Calculated properties

LaLu<sub>5</sub>N<sub>6</sub> (C2/m) by WC (remark: doubtful: it includes the strain energy of another functional's geometry) -> ΔE<sub>f</sub> -2.06 eV per atom
EuI<sub>2</sub> (P2<sub>1</sub>/c), (010) surface, 8.1 Å film by DFT-PBEsol -> conduction band minimum below the vacuum level 2.08 eV
Ti<sub>2</sub>Mo<sub>3</sub> (R-3m), (11-20) surface, 13.2 Å film by rVV10 -> vacuum work function 4.79 eV
Sc<sub>5</sub>Co<sub>2</sub> (C2/c), (001) surface, 9.5 Å film by DFT-PBEsol -> calculated bandgap 0.00 eV
monoclinic MgWO<sub>4</sub>, As dopant on an O site (As<sub>O</sub>) (next to 1 W), 1 in 16 by DFT-HSE06 (remark: doubtful: differences from other cells or methods may come from unequal k-meshes, smearings or other settings) -> maximum atom-resolved spin moment 0.398 μ_B
Mg<sub>3</sub>Y<sub>3</sub>RhPd<sub>2</sub> (P31m), neutral Pd vacancy (V<sub>Pd</sub>), 27-atom cell by DFT-HSE06 -> DOS within ~0.4 eV of E<sub>F</sub> 0.602 states/eV per atom
ordered Sn<sub>0.4</sub>Ge<sub>0.3</sub>Si<sub>0.3</sub> (Cm), neutral Sn vacancy (V<sub>Sn</sub>) (next to 4 Ge), 30-atom cell by DFT-r2SCAN -> average nearest-neighbor outward relaxation at the defect site -0.759 angstrom, greatest distance moved by any host atom 2.521 angstrom
Rb<sub>2</sub>NiBr<sub>4</sub>Cl<sub>2</sub> (I4/mmm) by WC -> calculated gap between the highest occupied and lowest unoccupied levels 0.000 eV
ordered Sn<sub>0.375</sub>Ge<sub>0.625</sub>Se<sub>0.125</sub>Te<sub>0.875</sub> (P1), P dopant on a Te site (P<sub>Te</sub>) (site 2 of 7), 1 in 14 by DFT (LDA) (remark: doubtful) -> energy of substitution 0.48 eV
ordered K<sub>0.75</sub>Rb<sub>0.25</sub>LiTe (I4mm) by DFT-r2SCAN (remark: doubtful) -> direction-averaged hole mass m<sub>h</sub> (harmonic mean) 0.718 m₀
MoVTe<sub>4</sub> (P-3m1), neutral Mo-on-Te antisite defect (Mo<sub>Te</sub>) (site 3 of 4), 36-atom cell, from the pure elements by DFT-r2SCAN (remark: doubtful: it includes the strain energy of another functional's geometry) -> ΔE<sub>f</sub> 2.99 eV
L21 VNi<sub>2</sub>Al, (110) surface, 6.1 Å film by DFT (LDA) -> vacuum work function 4.74 eV
Nb<sub>3</sub>Mo<sub>3</sub>CoAl (R3), Au dopant on a Co site (Au<sub>Co</sub>), 1 in 4 by PET-OMat-S (machine-learned potential) -> energy of substitution -0.08 eV
Mg<sub>2</sub>TaN<sub>3</sub> (C2/c), (110) surface, 9.9 Å film by DFT-HSE06 -> ionization energy 4.94 eV
Ga<sub>6</sub>P<sub>4</sub>AsSb (P3m1), neutral P vacancy (V<sub>P</sub>) (site 1 of 4), 36-atom cell, from the pure elements by PBEsol+D3(BJ) (remark: doubtful: it includes the strain energy of another functional's geometry) -> ΔE<sub>f</sub> 3.08 eV
MgAg<sub>2</sub>GeO<sub>4</sub> (I-4) by DFT-r2SCAN -> m<sub>e</sub>* 0.30 m₀
Zr<sub>2</sub>Si (I4/mcm) by WC -> DOS within ~0.4 eV of E<sub>F</sub> 0.614 states/eV per atom
SrPtTeO<sub>6</sub> (P312) by DFT-HSE06 -> ΔE<sub>f</sub> -1.45 eV per atom
TaW<sub>3</sub>Mo<sub>4</sub> (Immm) by r2SCAN+SOC -> calculated bandgap 0.00 eV
IrCo2Ni, (11-20) film, about 8 Å thick by HISS (remark: doubtful: the run may have ended in a false, metastable or unconverged electronic or spin state) -> DOS within ~0.2 eV of E<sub>F</sub> 0.155 states/eV per atom, DOS spin polarization near E<sub>F</sub> 22.42 %, maximum atom-resolved spin moment 2.292 μ_B
Cu4O3 (I41/amd), N substituting for O (site 1 of 2), 16.7% N by DFT-r2SCAN -> DOS spin polarization near E<sub>F</sub> 31.23 %
Sr<sub>2</sub>ZnPAs (Cmc2<sub>1</sub>), (110) surface, 16.3 Å film by DFT-PBEsol -> ionization energy 2.74 eV
Al<sub>5</sub>Ge (Cmmm), neutral Ge vacancy (V<sub>Ge</sub>), 36-atom cell by DFT (LDA) -> DOS within ~0.4 eV of E<sub>F</sub> 0.410 states/eV per atom
Sr<sub>3</sub>InAlSi<sub>2</sub> (Imm2), (010) surface, 4.8 Å film by PET-OMAD-S (machine-learned potential) -> surface formation energy 0.60 J/m²
Y<sub>2</sub>Sc<sub>4</sub>As<sub>3</sub>Te<sub>3</sub> (P-1) by MACE-MPA-0 (machine-learned potential) -> ΔE<sub>f</sub> -1.38 eV per atom
Ti3MoIr (Cmcm) by DFT-r2SCAN -> unit-cell parameter a 4.425 angstrom, unit-cell parameter b 15.71 angstrom, unit-cell parameter c 4.446 angstrom, density 9.281 g/cm^3, mean distance to the closest neighbouring atom 2.654 angstrom, shortest interatomic distance d<sub>min</sub> 2.632 angstrom
In5As2Sb3 (C2/m), neutral Sb-on-In antisite (site 3 of 3), 30-atom cell by DFT (LDA) -> DOS within ~0.4 eV of E<sub>F</sub> 0.503 states/eV per atom
RbAg<sub>3</sub>Se<sub>2</sub> (P-3m1) by AM05 -> direction-averaged hole mass m<sub>h</sub> (harmonic mean) 0.556 m₀
KPO<sub>2</sub>H<sub>2</sub> (C2/c) by DFT-HSE06 -> unit-cell parameter a 7.357 angstrom, unit-cell parameter b 7.469 angstrom, unit-cell parameter c 7.245 angstrom
SrGaSi (P-6m2), (11-20) surface, 10.4 Å film by r2SCAN+rVV10 -> surface formation energy 1.01 J/m²
Cs<sub>2</sub>NH<sub>5</sub> (Cm), (010) surface, 6.6 Å film by DFT-r2SCAN -> ionization energy 3.54 eV
Rb<sub>2</sub>PoBr<sub>6</sub> (Fm-3m), (111) surface, 18.7 Å film by DFT-PBEsol -> surface formation energy 0.05 J/m²